First-principles data

According to r2SCAN+rVV10, CsCu12Se12 (space group Fmmm) has a formation energy from the elements of -0.22 eV per atom.
According to r2SCAN+rVV10, NaTe (space group Cmcm) has a formation energy from the elements of -0.78 eV per atom. Experiment gives NaTe (phase not stated) a formation enthalpy of -41.4 kcal/mol (298 K).
According to r2SCAN+rVV10, ScBa₂HO₃ (space group P4/nmm, tetragonal) has a formation energy from the elements of -2.87 eV per atom.
According to r²SCAN, AlAuTi (space group P6₃/mmc, hexagonal) has a formation energy from the elements of -0.56 eV per atom.
At the r²SCAN level, 2H-InCuO₂ (space group P6₃/mmc, hexagonal) shows a formation energy from the elements of -1.32 eV per atom.
According to r2SCAN+rVV10, HgAsS₃ (space group P-1, triclinic) has a formation energy from the elements of -0.13 eV per atom.
According to vdW-DF3-opt2, SbOBr (space group P4/nmm, tetragonal) has a formation energy from the elements of -1.10 eV per atom.
According to r2SCAN+rVV10, PtTeSe (space group P3m1, trigonal) has a formation energy from the elements of -0.42 eV per atom.